{"formula": "FrYPo2", "sg": "P63/mmc, hexagonal", "xc": "GGA-PBEsol", "GH [GPa]": 14.60, "Young's modulus E in the Hill approximation [GPa]": 36.97, "C11 [GPa]": 40.86, "C12 [GPa]": 16.79}